- unsupported w-ZnO(0001) film (P6_3mc, 7 cation layers), 2×2 cell, with 2 × (OH⁻ added on the positive face and H⁺ added on the negative face), doped with 1 In for Zn and 1 N for O per 36 Å² cell, dopants in the outermost cation layer at the polarization's negative face: PBEsol on r²SCAN+rVV10 geometries (remark: not checked against measurements) solution energy (taking up bixbyite In2O3 and NH3 and giving off wurtzite ZnO and H2O) 0.923 eV per In
- free-standing (1̄11) slab of monoclinic (P21/c) Hf₀.₅Zr₀.₅O₂ with 6 cation layers, Hf and Zr on alternating cation planes, unpassivated surfaces, 2 In_Hf and 1 V_O per 44 Å² supercell, dopants in the next-to-outermost cation layer: r²SCAN on r²SCAN+rVV10 geometries (remark: not checked against measurements; includes a move of the O vacancy to the surface) solution energy per In, taking up bixbyite In₂O₃ and giving off monoclinic HfO₂ 0.733 eV per In, dopant-induced shift in the vacuum-level step ΔE_vac (dopant side minus far side) -0.75 eV